Relaxed structures from a DFT study of the reaction B-O-H* + TiCl4 → B-O-TiCl3* + HCl (next cycle's ligand exchange; following O-H* + BCl3 → O-BCl2* + HCl and then O-BCl2* + H2O → O-BCl(OH)* + HCl and then O-BCl(OH)* + H2O → O-B(OH)2* + HCl; the grafted B is bonded to one O of the surface) on α-cristobalite SiO2(101) with 4.9 single silanols per nm²

They can include metastable forms, forms that only their symmetry keeps from distorting, and reference structures, such as a clean host or a free molecule. Many lattices were held, and may come from another functional. Learned potentials proposed many of the starting structures, and made any amorphous part.

A slab (1 B, 4 Cl, 17 H, 66 O, 32 Si and 1 Ti atoms), relaxed in r2SCAN+rVV10 with the first 40 atoms held:
121
Lattice="12.8567 0 0 -2.0524 12.6918 0 0 0 25" pbc="T T F"
H 7.08 2.814 6
H 3.353 5.987 6
H -0.375 9.16 6
H 8.755 12.333 6
H 1.73 0.184 6.474
H 10.859 3.357 6.474
H 7.132 6.53 6.474
H 3.405 9.703 6.474
O 5.86 1.102 7.332
O 2.133 4.275 7.332
O 11.262 7.448 7.332
O 7.535 10.621 7.332
Si 6.589 2.542 7.355
Si 2.862 5.715 7.355
Si -0.866 8.888 7.355
Si 8.264 12.061 7.355
Si 2.254 0.294 7.843
O 9.266 0.518 7.774
Si 11.383 3.467 7.843
O 5.539 3.691 7.774
Si 7.656 6.64 7.843
O 1.812 6.864 7.774
Si 3.929 9.813 7.843
O 10.942 10.037 7.774
O 0 2.816 7.898
O 9.129 5.989 7.898
O 5.402 9.162 7.898
O 1.675 12.335 7.898
Si 5.232 0.017 8.345
O 2.383 1.84 8.29
Si 1.505 3.19 8.345
O 11.512 5.013 8.29
Si 10.634 6.363 8.345
O 7.785 8.186 8.29
Si 6.907 9.536 8.345
O 4.058 11.358 8.29
O 7.806 2.577 8.414
O 4.078 5.75 8.414
O 0.351 8.923 8.414
O 9.48 12.096 8.414
Si 5.382 4.896 8.85
Si 1.65 8.063 8.848
Si 9.107 1.718 8.856
O 10.41 2.674 8.866
O 6.683 5.85 8.865
O 2.95 9.023 8.867
Si 10.778 11.235 8.853
O -0.777 12.195 8.868
O 5.224 0.658 9.828
O 1.511 3.819 9.832
O 10.672 7.009 9.821
O 6.921 10.198 9.817
O 1.458 7.448 10.328
O 10.578 10.634 10.338
O 8.923 1.148 10.356
O 5.207 4.338 10.356
O 9.27 5.309 11.235
O 5.486 8.516 11.207
Si 4.593 0.42 11.292
O 0.081 2.178 11.311
Si 0.858 3.598 11.287
Si 10.012 6.748 11.265
Si 6.27 9.934 11.267
O 1.706 11.722 11.281
O -0.149 4.806 11.636
O 8.967 7.931 11.598
O 3.6 1.644 11.672
O 5.243 11.117 11.653
Si 1.971 7.675 11.847
Si 9.411 1.336 11.892
Si 5.727 4.571 11.875
Si 11.069 10.819 11.871
O 10.879 0.698 12.118
O 7.184 3.929 12.103
O 3.442 7.056 12.074
O -0.315 10.19 12.08
O 2.098 9.25 12.166
O -1.659 12.388 12.231
O 9.55 2.896 12.286
O 5.852 6.132 12.261
Si 1.225 10.59 12.338
O 5.773 0.417 12.384
Si 12.427 1.074 12.379
O 2.042 3.633 12.393
Si 8.732 4.284 12.379
O 11.173 6.801 12.392
Si 4.972 7.483 12.352
O 7.443 9.938 12.378
Si 3.4 2.838 12.74
Si 8.744 9.055 12.749
O 8.361 0.561 12.842
O 4.656 3.822 12.827
Si -0.362 5.953 12.768
O 0.93 6.924 12.831
O 10.027 10.042 12.831
Si 5.035 12.259 12.79
O -0.108 1.747 13.834
O 8.936 4.989 13.833
O 5.125 8.2 13.806
O 1.553 11.142 13.818
H 9.813 4.901 14.23
O -0.715 5.296 14.212
H 5.996 8.141 14.223
O 8.385 8.34 14.163
O 4.761 11.589 14.248
O 3.141 2.203 14.25
H 8.743 7.46 14.33
H 4.778 10.624 14.289
H 2.194 2.101 14.46
H 12.636 1.203 14.621
H -0.096 4.678 14.611
B 1.113 11.902 14.849
Cl 6.106 2.082 15.137
O -0.191 11.955 15.174
H 2.974 12.428 15.239
O 2.074 12.624 15.568
H -0.348 12.559 15.924
Ti 4.153 2.111 16.254
Cl 4.021 4.304 16.432
Cl 1.872 1.773 16.822
Cl 4.899 1.523 18.225

A slab (1 B, 4 Cl, 17 H, 66 O, 32 Si and 1 Ti atoms), relaxed in r2SCAN+rVV10 with the first 40 atoms held:
121
Lattice="12.8567 0 0 -2.0524 12.6918 0 0 0 25" pbc="T T F"
H 7.08 2.814 6
H 3.353 5.987 6
H -0.375 9.16 6
H 8.755 12.333 6
H 1.73 0.184 6.474
H 10.859 3.357 6.474
H 7.132 6.53 6.474
H 3.405 9.703 6.474
O 5.86 1.102 7.332
O 2.133 4.275 7.332
O 11.262 7.448 7.332
O 7.535 10.621 7.332
Si 6.589 2.542 7.355
Si 2.862 5.715 7.355
Si -0.866 8.888 7.355
Si 8.264 12.061 7.355
Si 2.254 0.294 7.843
O 9.266 0.518 7.774
Si 11.383 3.467 7.843
O 5.539 3.691 7.774
Si 7.656 6.64 7.843
O 1.812 6.864 7.774
Si 3.929 9.813 7.843
O 10.942 10.037 7.774
O 0 2.816 7.898
O 9.129 5.989 7.898
O 5.402 9.162 7.898
O 1.675 12.335 7.898
Si 5.232 0.017 8.345
O 2.383 1.84 8.29
Si 1.505 3.19 8.345
O 11.512 5.013 8.29
Si 10.634 6.363 8.345
O 7.785 8.186 8.29
Si 6.907 9.536 8.345
O 4.058 11.358 8.29
O 7.806 2.577 8.414
O 4.078 5.75 8.414
O 0.351 8.923 8.414
O 9.48 12.096 8.414
Si 9.104 1.721 8.844
O 10.41 2.671 8.867
Si 5.379 4.891 8.856
O 6.681 5.848 8.867
Si 1.651 8.067 8.86
O 2.955 9.02 8.866
Si 10.776 11.24 8.853
O -0.77 12.188 8.868
O 5.304 0.646 9.822
O 1.54 3.798 9.843
O 10.671 7.003 9.824
O 6.896 10.171 9.832
O 8.873 1.138 10.328
O 5.195 4.306 10.353
O 1.455 7.53 10.374
O 10.541 10.692 10.356
Si 4.619 0.348 11.239
O 0.094 2.113 11.247
O 9.24 5.3 11.215
O 1.782 11.621 11.181
Si 0.888 3.524 11.293
Si 10.015 6.722 11.267
O 5.535 8.446 11.268
Si 6.279 9.884 11.295
O 3.568 1.541 11.539
O 8.987 7.915 11.62
O -0.108 4.738 11.653
O 5.233 11.054 11.704
Si 9.408 1.33 11.841
Si 5.694 4.478 11.888
Si 1.94 7.698 11.915
Si 11.045 10.848 11.885
O 10.864 0.658 11.994
O -0.331 10.219 12.018
O 7.177 3.883 12.101
O 3.416 7.091 12.112
O 9.566 2.886 12.238
O 5.764 6.028 12.315
Si 1.192 10.627 12.319
O -1.677 12.396 12.349
O 5.744 0.349 12.396
Si 12.377 1.082 12.367
O 2.06 3.499 12.421
Si 8.724 4.261 12.356
O 11.178 6.73 12.389
Si 4.963 7.429 12.408
O 2.033 9.258 12.359
O 7.47 9.931 12.384
Si 3.399 2.652 12.705
O 8.357 0.576 12.807
O 4.669 3.625 12.815
Si -0.36 5.878 12.779
Si 8.762 9.041 12.765
O 10.045 10.025 12.849
Si 5.059 12.251 12.778
O 0.905 6.883 12.851
O 1.287 11.495 13.705
H 3.093 0.764 13.806
O 12.479 1.855 13.785
O 8.941 4.946 13.817
O 5.135 8.111 13.867
O 3.205 1.702 14.06
H 9.835 4.881 14.183
O -0.724 5.192 14.206
H 6.033 8.183 14.218
O 8.398 8.335 14.182
H 8.745 7.451 14.35
O 4.917 11.722 14.315
H -0.259 4.384 14.454
H 4.319 10.978 14.504
H 0.061 1.471 14.559
B 1.846 11.464 14.967
H 6.486 0.547 15.246
O 2.6 10.368 15.307
Cl 6.166 1.772 15.597
O 1.681 12.516 15.79
Cl 3.549 3.823 15.977
H 2.859 10.389 16.235
Ti 3.388 1.583 16.254
Cl 1.17 1.382 16.509
Cl 4.009 1.5 18.363

A slab (1 B, 4 Cl, 17 H, 66 O, 32 Si and 1 Ti atoms), relaxed in r2SCAN+rVV10 with the first 40 atoms held:
121
Lattice="12.8567 0 0 -2.0524 12.6918 0 0 0 25" pbc="T T F"
H 7.08 2.814 6
H 3.353 5.987 6
H -0.375 9.16 6
H 8.755 12.333 6
H 1.73 0.184 6.474
H 10.859 3.357 6.474
H 7.132 6.53 6.474
H 3.405 9.703 6.474
O 5.86 1.102 7.332
O 2.133 4.275 7.332
O 11.262 7.448 7.332
O 7.535 10.621 7.332
Si 6.589 2.542 7.355
Si 2.862 5.715 7.355
Si -0.866 8.888 7.355
Si 8.264 12.061 7.355
Si 2.254 0.294 7.843
O 9.266 0.518 7.774
Si 11.383 3.467 7.843
O 5.539 3.691 7.774
Si 7.656 6.64 7.843
O 1.812 6.864 7.774
Si 3.929 9.813 7.843
O 10.942 10.037 7.774
O 0 2.816 7.898
O 9.129 5.989 7.898
O 5.402 9.162 7.898
O 1.675 12.335 7.898
Si 5.232 0.017 8.345
O 2.383 1.84 8.29
Si 1.505 3.19 8.345
O 11.512 5.013 8.29
Si 10.634 6.363 8.345
O 7.785 8.186 8.29
Si 6.907 9.536 8.345
O 4.058 11.358 8.29
O 7.806 2.577 8.414
O 4.078 5.75 8.414
O 0.351 8.923 8.414
O 9.48 12.096 8.414
Si 9.107 1.721 8.843
Si 1.648 8.065 8.848
Si 10.772 11.237 8.849
O 10.41 2.674 8.865
Si 5.382 4.895 8.851
O 6.681 5.852 8.865
O 2.954 9.018 8.87
O -0.771 12.183 8.87
O 1.536 3.806 9.839
O 10.696 7.024 9.81
O 6.931 10.158 9.835
O 5.259 0.613 9.859
O 8.902 1.137 10.327
O 1.428 7.482 10.339
O 10.506 10.66 10.332
O 5.216 4.318 10.351
O 9.319 5.261 11.162
Si 10.059 6.696 11.249
Si 4.687 0.287 11.334
O 0.211 2.037 11.252
Si 0.942 3.478 11.305
O 5.559 8.454 11.279
Si 6.338 9.876 11.307
O 1.85 11.558 11.257
O 9.002 7.849 11.629
O -0.099 4.64 11.719
O 5.329 11.063 11.715
Si 9.486 1.32 11.825
O 3.653 1.446 11.795
Si 11.075 10.764 11.84
O 10.943 0.64 11.943
Si 5.767 4.496 11.865
Si 1.971 7.596 11.856
O -0.307 10.098 11.859
O 7.247 3.885 12.047
O 3.455 6.985 11.976
O 9.649 2.877 12.223
Si 12.464 1.001 12.349
Si 8.796 4.242 12.317
O 5.852 6.048 12.303
O 2.076 9.147 12.334
Si 1.186 10.498 12.28
O -1.616 12.301 12.319
O 2.15 3.494 12.383
O 11.235 6.703 12.355
Si 4.967 7.398 12.358
O 7.526 9.874 12.399
O 5.836 0.263 12.47
O 8.451 0.59 12.81
Si 3.479 2.695 12.804
O 4.757 3.67 12.817
Si -0.334 5.833 12.79
O 0.972 6.791 12.833
Si 8.811 8.974 12.78
O 10.108 9.943 12.837
Si 5.19 12.221 12.848
O 12.559 1.725 13.793
O 8.997 4.955 13.77
O 4.947 8.062 13.844
O 1.168 11.163 13.76
H 9.879 4.871 14.162
O 8.491 8.266 14.203
O 3.271 2.13 14.346
O -0.744 5.256 14.251
H 8.743 7.339 14.299
H 5.795 8.228 14.275
O 5.202 11.664 14.355
H 0.202 1.338 14.522
H 3.646 1.237 14.567
H 2.883 9.464 14.628
H 4.568 10.987 14.639
H -0.119 4.674 14.698
B 2.108 11.289 14.73
O 2.964 10.294 15.118
Cl 2.494 4.903 15.182
O 2.203 12.52 15.321
H 2.928 12.632 15.947
Ti 2.965 3.086 16.354
Cl 1.442 1.464 16.563
Cl 5.101 2.609 16.666
Cl 2.603 3.967 18.331

A slab (1 B, 4 Cl, 17 H, 66 O, 32 Si and 1 Ti atoms), relaxed in r2SCAN+rVV10 with the first 40 atoms held:
121
Lattice="12.8567 0 0 -2.0524 12.6918 0 0 0 25" pbc="T T F"
H 7.08 2.814 6
H 3.353 5.987 6
H -0.375 9.16 6
H 8.755 12.333 6
H 1.73 0.184 6.474
H 10.859 3.357 6.474
H 7.132 6.53 6.474
H 3.405 9.703 6.474
O 5.86 1.102 7.332
O 2.133 4.275 7.332
O 11.262 7.448 7.332
O 7.535 10.621 7.332
Si 6.589 2.542 7.355
Si 2.862 5.715 7.355
Si -0.866 8.888 7.355
Si 8.264 12.061 7.355
Si 2.254 0.294 7.843
O 9.266 0.518 7.774
Si 11.383 3.467 7.843
O 5.539 3.691 7.774
Si 7.656 6.64 7.843
O 1.812 6.864 7.774
Si 3.929 9.813 7.843
O 10.942 10.037 7.774
O 0 2.816 7.898
O 9.129 5.989 7.898
O 5.402 9.162 7.898
O 1.675 12.335 7.898
Si 5.232 0.017 8.345
O 2.383 1.84 8.29
Si 1.505 3.19 8.345
O 11.512 5.013 8.29
Si 10.634 6.363 8.345
O 7.785 8.186 8.29
Si 6.907 9.536 8.345
O 4.058 11.358 8.29
O 7.806 2.577 8.414
O 4.078 5.75 8.414
O 0.351 8.923 8.414
O 9.48 12.096 8.414
Si 9.106 1.723 8.843
Si 5.38 4.895 8.846
Si 1.649 8.066 8.846
O 10.412 2.672 8.866
O 6.682 5.849 8.865
O 2.954 9.02 8.87
Si 10.772 11.236 8.851
O -0.772 12.183 8.869
O 1.558 3.802 9.836
O 10.711 6.989 9.83
O 6.934 10.16 9.834
O 5.246 0.614 9.861
O 8.882 1.162 10.333
O 5.192 4.313 10.339
O 1.439 7.48 10.337
O 10.506 10.654 10.333
O 9.326 5.216 11.167
Si 4.69 0.282 11.343
O 0.244 2.017 11.253
Si 0.967 3.461 11.296
Si 10.081 6.644 11.271
O 5.587 8.427 11.265
Si 6.353 9.855 11.308
O 1.861 11.55 11.265
O -0.098 4.611 11.688
O 9.031 7.8 11.656
O 5.335 11.028 11.734
Si 9.486 1.301 11.825
O 3.653 1.427 11.834
Si 5.765 4.475 11.844
Si 1.993 7.593 11.848
O -0.299 10.092 11.846
Si 11.079 10.753 11.841
O 10.948 0.632 11.885
O 7.238 3.832 11.976
O 3.476 6.98 11.968
Si 12.46 0.985 12.339
O 9.646 2.849 12.289
Si 8.768 4.207 12.309
O 5.875 6.024 12.288
O 2.083 9.139 12.338
Si 1.19 10.489 12.284
O -1.628 12.287 12.326
O 2.158 3.494 12.388
O 11.236 6.605 12.405
Si 4.994 7.378 12.35
O 7.552 9.845 12.387
O 5.856 0.253 12.46
O 8.474 0.546 12.812
Si 3.484 2.691 12.827
O 4.764 3.662 12.808
Si -0.284 5.785 12.789
O 0.992 6.775 12.815
Si 8.83 8.945 12.787
O 10.128 9.912 12.837
Si 5.196 12.196 12.856
O 12.568 1.599 13.832
O 8.884 4.952 13.757
O 4.984 8.04 13.834
O 1.156 11.147 13.765
H 12.273 2.5 13.998
O 8.504 8.25 14.215
H 9.631 4.717 14.318
O -0.525 5.121 14.256
H 8.718 7.312 14.297
H 5.832 8.205 14.264
O 3.296 2.197 14.388
O 5.197 11.654 14.367
H 3.563 1.272 14.623
H 2.881 9.484 14.651
H 4.541 11.004 14.667
B 2.079 11.297 14.746
H 0.257 5.052 14.821
Cl 2.748 5.067 15.127
O 2.952 10.316 15.139
O 2.142 12.527 15.339
H 2.868 12.657 15.961
Cl 5.637 2.658 16.162
Ti 3.532 3.352 16.329
Cl 2.064 1.907 17.078
Cl 3.811 4.495 18.186

A slab (1 B, 4 Cl, 17 H, 66 O, 32 Si and 1 Ti atoms), relaxed in r2SCAN+rVV10 with the first 40 atoms held:
121
Lattice="12.8567 0 0 -2.0524 12.6918 0 0 0 25" pbc="T T F"
H 7.08 2.814 6
H 3.353 5.987 6
H -0.375 9.16 6
H 8.755 12.333 6
H 1.73 0.184 6.474
H 10.859 3.357 6.474
H 7.132 6.53 6.474
H 3.405 9.703 6.474
O 5.86 1.102 7.332
O 2.133 4.275 7.332
O 11.262 7.448 7.332
O 7.535 10.621 7.332
Si 6.589 2.542 7.355
Si 2.862 5.715 7.355
Si -0.866 8.888 7.355
Si 8.264 12.061 7.355
Si 2.254 0.294 7.843
O 9.266 0.518 7.774
Si 11.383 3.467 7.843
O 5.539 3.691 7.774
Si 7.656 6.64 7.843
O 1.812 6.864 7.774
Si 3.929 9.813 7.843
O 10.942 10.037 7.774
O 0 2.816 7.898
O 9.129 5.989 7.898
O 5.402 9.162 7.898
O 1.675 12.335 7.898
Si 5.232 0.017 8.345
O 2.383 1.84 8.29
Si 1.505 3.19 8.345
O 11.512 5.013 8.29
Si 10.634 6.363 8.345
O 7.785 8.186 8.29
Si 6.907 9.536 8.345
O 4.058 11.358 8.29
O 7.806 2.577 8.414
O 4.078 5.75 8.414
O 0.351 8.923 8.414
O 9.48 12.096 8.414
Si 1.647 8.066 8.849
Si 9.109 1.721 8.852
O 10.409 2.677 8.864
Si 5.378 4.891 8.857
O 6.68 5.849 8.866
O 2.956 9.016 8.871
Si 10.778 11.238 8.85
O -0.771 12.189 8.868
O 5.246 0.655 9.827
O 1.55 3.834 9.821
O 10.677 7.01 9.82
O 6.915 10.153 9.84
O 1.4 7.51 10.346
O 10.56 10.659 10.342
O 8.944 1.145 10.351
O 5.193 4.316 10.357
O 0.173 2.087 11.21
O 9.234 5.308 11.198
O 1.855 11.597 11.238
Si 4.629 0.365 11.286
Si 0.909 3.53 11.265
Si 10.016 6.726 11.258
O 5.526 8.474 11.307
Si 6.301 9.899 11.311
O -0.151 4.697 11.618
O 8.991 7.918 11.616
O 3.567 1.516 11.677
O 5.291 11.1 11.692
Si 9.46 1.354 11.874
Si 5.687 4.485 11.893
Si 1.928 7.621 11.868
Si 11.091 10.82 11.862
O 3.407 6.998 11.975
O -0.283 10.185 11.995
O 10.932 0.738 12.105
O 7.174 3.894 12.101
O 9.571 2.918 12.263
O 5.781 6.044 12.317
Si 1.245 10.563 12.32
O -1.621 12.371 12.285
O 5.813 0.42 12.379
Si 12.484 1.079 12.365
O 2.073 3.564 12.384
Si 8.716 4.284 12.351
O 11.182 6.722 12.379
Si 4.917 7.406 12.368
O 2.064 9.168 12.36
O 7.487 9.921 12.413
O 8.423 0.571 12.829
Si 3.371 2.683 12.794
O 4.668 3.652 12.833
Si -0.376 5.832 12.752
O 0.913 6.811 12.831
Si 8.794 9.036 12.774
O 10.081 10.02 12.836
Si 5.088 12.283 12.787
O -0.144 1.788 13.815
O 8.925 5.001 13.802
O 1.396 11.286 13.76
O 4.886 8.062 13.855
H 0.762 1.751 14.161
O 2.978 2.061 14.237
H 9.819 4.939 14.169
O -0.74 5.129 14.174
O 8.493 8.326 14.201
H -0.379 4.249 14.336
H 8.735 7.397 14.294
H 5.71 8.146 14.348
O 4.742 11.715 14.258
H 3.487 1.356 14.668
H 2.727 9.439 14.728
H 5.309 11.094 14.728
B 2.052 11.282 14.944
O 2.656 10.115 15.423
O 2.025 12.425 15.669
Cl 2.462 7.384 16.368
H 2.437 12.35 16.539
Cl 5.476 9.659 16.627
Ti 3.437 9.115 17.33
Cl 2.307 10.749 18.325
Cl 4.049 8.085 19.16

A slab (1 B, 4 Cl, 17 H, 66 O, 32 Si and 1 Ti atoms), relaxed in r2SCAN+rVV10 with the first 40 atoms held:
121
Lattice="12.8567 0 0 -2.0524 12.6918 0 0 0 25" pbc="T T F"
H 7.08 2.814 6
H 3.353 5.987 6
H -0.375 9.16 6
H 8.755 12.333 6
H 1.73 0.184 6.474
H 10.859 3.357 6.474
H 7.132 6.53 6.474
H 3.405 9.703 6.474
O 5.86 1.102 7.332
O 2.133 4.275 7.332
O 11.262 7.448 7.332
O 7.535 10.621 7.332
Si 6.589 2.542 7.355
Si 2.862 5.715 7.355
Si -0.866 8.888 7.355
Si 8.264 12.061 7.355
Si 2.254 0.294 7.843
O 9.266 0.518 7.774
Si 11.383 3.467 7.843
O 5.539 3.691 7.774
Si 7.656 6.64 7.843
O 1.812 6.864 7.774
Si 3.929 9.813 7.843
O 10.942 10.037 7.774
O 0 2.816 7.898
O 9.129 5.989 7.898
O 5.402 9.162 7.898
O 1.675 12.335 7.898
Si 5.232 0.017 8.345
O 2.383 1.84 8.29
Si 1.505 3.19 8.345
O 11.512 5.013 8.29
Si 10.634 6.363 8.345
O 7.785 8.186 8.29
Si 6.907 9.536 8.345
O 4.058 11.358 8.29
O 7.806 2.577 8.414
O 4.078 5.75 8.414
O 0.351 8.923 8.414
O 9.48 12.096 8.414
Si 9.107 1.721 8.844
Si 1.649 8.066 8.847
Si 10.772 11.237 8.849
O 10.411 2.674 8.865
Si 5.382 4.895 8.85
O 6.681 5.852 8.866
O 2.955 9.019 8.871
O -0.771 12.183 8.871
O 1.536 3.804 9.84
O 10.696 7.023 9.811
O 6.932 10.159 9.835
O 5.26 0.613 9.859
O 8.903 1.135 10.327
O 5.214 4.319 10.35
O 1.43 7.482 10.338
O 10.505 10.657 10.331
O 9.322 5.254 11.162
Si 4.691 0.284 11.335
O 0.218 2.032 11.256
Si 0.945 3.475 11.307
Si 10.061 6.69 11.25
O 5.569 8.448 11.277
Si 6.343 9.873 11.308
O 1.856 11.554 11.258
O 9.003 7.84 11.635
O -0.098 4.635 11.722
O 5.33 11.055 11.722
Si 9.49 1.315 11.824
O 3.655 1.44 11.798
O -0.302 10.092 11.848
Si 11.079 10.759 11.836
O 10.947 0.636 11.94
Si 5.769 4.493 11.863
Si 1.976 7.594 11.853
O 7.248 3.879 12.041
O 3.46 6.983 11.973
O 9.65 2.871 12.226
Si 8.797 4.236 12.316
O 5.855 6.044 12.306
O 2.08 9.144 12.336
Si 1.188 10.493 12.277
O -1.611 12.294 12.317
Si 12.467 0.993 12.351
O 2.154 3.492 12.383
O 11.237 6.695 12.356
Si 4.972 7.395 12.357
O 7.535 9.873 12.396
O 5.841 0.261 12.469
O 8.458 0.581 12.81
Si 3.482 2.691 12.804
O 4.76 3.666 12.816
Si -0.329 5.83 12.791
O 0.977 6.787 12.83
Si 8.816 8.971 12.782
O 10.117 9.935 12.836
Si 5.193 12.217 12.851
O 12.555 1.71 13.798
O 8.99 4.95 13.768
O 4.952 8.062 13.841
O 1.162 11.158 13.758
H 9.865 4.855 14.173
O 8.496 8.273 14.21
O 3.278 2.13 14.347
O -0.73 5.258 14.256
H 8.751 7.348 14.314
H 5.799 8.224 14.274
O 5.201 11.665 14.361
H 0.218 1.338 14.52
H 3.643 1.233 14.568
H 2.889 9.465 14.614
H 4.56 10.994 14.645
H -0.085 4.711 14.718
B 2.103 11.285 14.726
O 2.964 10.292 15.11
Cl 2.525 4.912 15.176
O 2.194 12.515 15.32
H 2.922 12.629 15.942
Ti 2.994 3.096 16.354
Cl 1.462 1.489 16.577
Cl 5.128 2.595 16.655
Cl 2.655 3.989 18.331

A slab (1 B, 17 H, 66 O and 32 Si atoms), relaxed in r2SCAN+rVV10 with the first 40 atoms held:
116
Lattice="12.8567 0 0 -2.0524 12.6918 0 0 0 25" pbc="T T F"
H 7.08 2.814 6
H 3.353 5.987 6
H -0.375 9.16 6
H 8.755 12.333 6
H 1.73 0.184 6.474
H 10.859 3.357 6.474
H 7.132 6.53 6.474
H 3.405 9.703 6.474
O 5.86 1.102 7.332
O 2.133 4.275 7.332
O 11.262 7.448 7.332
O 7.535 10.621 7.332
Si 6.589 2.542 7.355
Si 2.862 5.715 7.355
Si -0.866 8.888 7.355
Si 8.264 12.061 7.355
Si 2.254 0.294 7.843
O 9.266 0.518 7.774
Si 11.383 3.467 7.843
O 5.539 3.691 7.774
Si 7.656 6.64 7.843
O 1.812 6.864 7.774
Si 3.929 9.813 7.843
O 10.942 10.037 7.774
O 0 2.816 7.898
O 9.129 5.989 7.898
O 5.402 9.162 7.898
O 1.675 12.335 7.898
Si 5.232 0.017 8.345
O 2.383 1.84 8.29
Si 1.505 3.19 8.345
O 11.512 5.013 8.29
Si 10.634 6.363 8.345
O 7.785 8.186 8.29
Si 6.907 9.536 8.345
O 4.058 11.358 8.29
O 7.806 2.577 8.414
O 4.078 5.75 8.414
O 0.351 8.923 8.414
O 9.48 12.096 8.414
Si 10.774 11.236 8.847
Si 9.105 1.718 8.853
O 10.41 2.672 8.867
Si 5.382 4.895 8.851
O 6.683 5.851 8.864
Si 1.652 8.067 8.855
O 2.954 9.022 8.866
O -0.775 12.188 8.87
O 5.232 0.638 9.842
O 1.52 3.792 9.842
O 10.676 7.009 9.821
O 6.959 10.193 9.813
O 8.901 1.144 10.35
O 10.517 10.64 10.325
O 5.21 4.335 10.354
O 1.47 7.504 10.36
O 9.29 5.275 11.215
O 5.489 8.506 11.177
Si 6.282 9.916 11.242
Si 4.595 0.409 11.31
O 0.095 2.15 11.344
Si 0.894 3.562 11.309
Si 10.02 6.721 11.261
O 1.719 11.703 11.289
O -0.122 4.778 11.633
O 8.957 7.888 11.602
O 5.256 11.112 11.581
O 3.613 1.633 11.692
Si 11.044 10.788 11.844
Si 9.408 1.312 11.879
Si 5.715 4.563 11.878
Si 1.956 7.713 11.893
O -0.34 10.143 11.964
O 10.878 0.67 12.063
O 7.184 3.938 12.109
O 3.435 7.111 12.124
O 9.539 2.869 12.296
O 5.837 6.13 12.257
Si 4.982 7.495 12.345
O 2.055 9.277 12.294
Si 1.155 10.616 12.349
O -1.666 12.343 12.264
O 5.773 0.374 12.421
Si 12.418 1.035 12.389
O 2.067 3.603 12.416
Si 8.737 4.268 12.368
O 11.178 6.77 12.39
O 7.435 9.91 12.376
Si 8.736 9.021 12.74
O 8.366 0.525 12.835
Si 3.418 2.795 12.818
O 4.668 3.813 12.839
Si -0.354 5.919 12.76
O 0.918 6.913 12.843
O 10.024 9.999 12.823
Si 5.05 12.212 12.751
O 8.961 4.986 13.817
O 5.208 8.236 13.786
O 1.201 11.264 13.808
O -0.201 1.645 13.884
H 6.106 8.168 14.146
H 9.862 4.935 14.17
O -0.713 5.233 14.195
O 8.37 8.307 14.158
H 4.986 10.48 14.159
O 4.816 11.434 14.17
O 3.311 2.212 14.315
H 8.706 7.412 14.298
H 2.65 1.541 14.53
H -0.187 4.476 14.474
H 0.054 1.005 14.558
B 1.341 11.918 14.989
H 3.286 11.703 15.208
O 0.211 12.551 15.493
O 2.49 11.996 15.689
H 2.475 0.237 16.354

A slab (1 B, 3 Cl, 16 H, 66 O, 32 Si and 1 Ti atoms), relaxed in r2SCAN+rVV10 with the first 40 atoms held:
119
Lattice="12.8567 0 0 -2.0524 12.6918 0 0 0 25" pbc="T T F"
H 7.08 2.814 6
H 3.353 5.987 6
H -0.375 9.16 6
H 8.755 12.333 6
H 1.73 0.184 6.474
H 10.859 3.357 6.474
H 7.132 6.53 6.474
H 3.405 9.703 6.474
O 5.86 1.102 7.332
O 2.133 4.275 7.332
O 11.262 7.448 7.332
O 7.535 10.621 7.332
Si 6.589 2.542 7.355
Si 2.862 5.715 7.355
Si -0.866 8.888 7.355
Si 8.264 12.061 7.355
Si 2.254 0.294 7.843
O 9.266 0.518 7.774
Si 11.383 3.467 7.843
O 5.539 3.691 7.774
Si 7.656 6.64 7.843
O 1.812 6.864 7.774
Si 3.929 9.813 7.843
O 10.942 10.037 7.774
O 0 2.816 7.898
O 9.129 5.989 7.898
O 5.402 9.162 7.898
O 1.675 12.335 7.898
Si 5.232 0.017 8.345
O 2.383 1.84 8.29
Si 1.505 3.19 8.345
O 11.512 5.013 8.29
Si 10.634 6.363 8.345
O 7.785 8.186 8.29
Si 6.907 9.536 8.345
O 4.058 11.358 8.29
O 7.806 2.577 8.414
O 4.078 5.75 8.414
O 0.351 8.923 8.414
O 9.48 12.096 8.414
Si 1.65 8.061 8.846
Si 9.109 1.721 8.851
O 10.409 2.678 8.864
Si 5.379 4.893 8.853
O 6.678 5.852 8.865
O 2.953 9.019 8.869
Si 10.779 11.238 8.853
O -0.773 12.191 8.866
O 5.246 0.65 9.831
O 1.528 3.84 9.822
O 10.672 7.023 9.813
O 6.9 10.173 9.832
O 1.453 7.426 10.318
O 10.564 10.66 10.346
O 8.937 1.149 10.35
O 5.199 4.323 10.356
O 9.175 5.385 11.204
Si 9.978 6.79 11.244
Si 4.59 0.452 11.291
O 0.108 2.174 11.255
Si 0.868 3.604 11.272
O 5.438 8.58 11.319
Si 6.252 9.987 11.294
O 1.709 11.752 11.298
O 3.596 1.684 11.613
O -0.158 4.807 11.605
O 8.969 8.009 11.558
O 5.27 11.214 11.647
Si 1.916 7.683 11.846
Si 9.432 1.403 11.874
Si 5.683 4.548 11.888
Si 11.062 10.862 11.875
O 10.893 0.774 12.135
O 7.155 3.945 12.142
O 3.384 7.067 12.125
O 2.062 9.264 12.109
O -0.328 10.222 12.075
O 9.559 2.977 12.211
O 5.795 6.127 12.237
O -1.653 12.426 12.247
Si 1.214 10.612 12.332
O 5.752 0.467 12.413
Si 12.446 1.125 12.386
O 2.032 3.651 12.396
Si 8.704 4.337 12.356
O 11.126 6.792 12.383
Si 4.916 7.465 12.365
O 7.425 9.978 12.408
Si -0.404 5.938 12.744
Si 8.743 9.097 12.739
O 8.369 0.666 12.836
Si 3.356 2.8 12.768
O 0.859 6.948 12.821
O 10.017 10.089 12.841
Si 5.051 12.353 12.792
O 4.634 3.789 12.852
O 8.945 5.027 13.812
O 1.454 11.177 13.832
O -0.176 1.783 13.854
O 5.113 8.095 13.89
H 6.034 8.307 14.135
O 8.379 8.341 14.13
H 0.727 1.736 14.201
O 2.985 2.111 14.192
H 9.848 4.968 14.161
O -0.766 5.244 14.169
H 8.729 7.454 14.281
O 4.762 11.726 14.25
H -0.273 4.461 14.438
H 3.577 1.464 14.591
H 5.442 11.256 14.749
O 2.803 9.532 14.915
B 2.107 10.734 14.946
Cl 3.341 6.301 15.515
Ti 3.884 8.438 15.781
O 2 11.481 16.067
Cl 5.875 9.382 16.326
H 2.422 11.077 16.836
Cl 3.016 8.749 17.805
